Computed values

r²SCAN gives a (11-20) slab of Al$_2$MoN$_4$W in No. 156 (6.0-Å-thick slab) an ionization potential of 4.10 eV.
HSE06 gives a (110) slab of AuLa$_3$S$_6$ in No. 2 (3.6-Å-thick slab) an average nearest-neighbour interatomic distance of 2.593 Å, a film thickness measured between the outermost atomic centers of 2.432 Å and a shortest interatomic distance of 2.385 Å.
PET-OMAD-S (machine-learned potential) gives a neutral vacant germanium site (VGe) (site 6 of 13) in Ge$_{13}$Sn$_3$ in No. 8 (in the germanium-rich limit, using a cell of 48 atoms) an E$_f$ of 1.84 eV.
PBEsol gives NiRhSi$_4$ in No. 12 a density of states within about 0.4 eV of the Fermi energy of 0.228 states/eV per atom.
HLE17 gives the (001) surface of HfTiN2 in I41/amd (6.5 Å film) (remark: doubtful: the run may have ended in a false, metastable or unconverged electronic or spin state) a density of states within about 0.2 eV of the Fermi energy of 0.488 states/eV per atom.
LDA gives FeCu2Al4 in I4/mmm a density of states within about 0.4 eV of the Fermi energy of 0.483 states/eV per atom.
optB86b-vdW+U gives a substitutional aluminum impurity at the manganese site (AlMn) in Ba$_2$MnS$_3$ in No. 62 (Al doping level: 25%) (remark: not the ground state; doubtful: the moment doesn't fit the electron count, so bands are partly filled on this k-mesh) a calculated largest E$_g$ near the Fermi energy of 1.065 eV and a calculated E$_{LUMO}$ − E$_{HOMO}$ of 0.000 eV.
r²SCAN predicts that a substitutional platinum impurity at the ruthenium site (PtRu) in RhRu$_3$ in No. 194 (substitution level 1/18) has a density of states within about 0.4 eV of the Fermi energy of 0.928 states/eV per atom.
HSE06 gives CsHfTe$_5$U in No. 51 a density of states within about 0.4 eV of the Fermi energy of 0.197 states/eV per atom, a spin polarization P close to the Fermi level of 11.39 % and a maximum local spin moment of 2.005 Bohr magnetons.
r²SCAN predicts that a substitutional cadmium impurity at the gallium site (CdGa) (site 1 of 2) in Al$_3$As$_8$Ga$_2$In$_3$ in No. 8 (substitution level 1/6) has a unit-cell edge length a of 7.152 Å, a length of lattice vector b of 4.130 Å, a c lattice constant of 27.24 Å, a ⟨d$_{NN}$⟩ (dopant site, 4-fold coordination) of 2.628 Å and a change in average atomic volume of 0.720 %.
PBEsol gives a (100) slab of Cd$_2$SeTe in No. 31 (4.5-Å-thick slab) a CBM depth below vacuum of 3.60 eV.
r²SCAN predicts that a (100) slab of Ga$_2$S$_4$Sb in No. 87 (10.8-Å-thick slab) has a density of states within about 0.2 eV of the Fermi energy of 0.659 states/eV per atom.
HSE06 predicts that Mg4W3TeO16 in C2 has a calculated band gap of 4.70 eV.
PBEsol+D3(BJ) predicts that a (010) slab of Cd$_3$MgSSe$_3$ in No. 8 (6.4-Å-thick slab) has a CBM depth below vacuum of 3.97 eV.
AM05 gives a neutral vacant iron site (VFe) in AuFe$_2$Hf$_5$ in No. 140 (32 atoms per supercell, pure elements as reference) (remark: doubtful: it includes the strain energy of another functional's geometry) an E$_f$ of 1.98 eV.
HSE06 gives ClLuO$_3$Se in No. 62 a volume of 18.1 Å³/atom.